[r²SCAN+D3(BJ)] monoclinic ZrMo2O8 [C2/m]: formation enthalpy = -2.58 eV atom⁻¹